DFT-r2SCAN run on heavily Hf-doped α-Ga2O3 (R-3c), [Hf] = 6.5×10²⁰ cm⁻³ (1.56% of Ga sites), periodic dopants in the neutral charge state, lattice vectors of the r2SCAN-relaxed undoped host, spin-orbit effects omitted (remark: not checked against measurements) finished: centre of the Hf d level in the conduction band measured from the top of the valence band = 6.08 eV, Hf d-band minimum in the conduction band (relative to E_V) = 5.90 eV, energy above the valence band edge of the top of the Hf d level in the conduction band = 6.24 eV, Hf d-level filling in the conduction band = 0.0 %, degree of localisation on Hf of the Hf d level in the conduction band = 54 %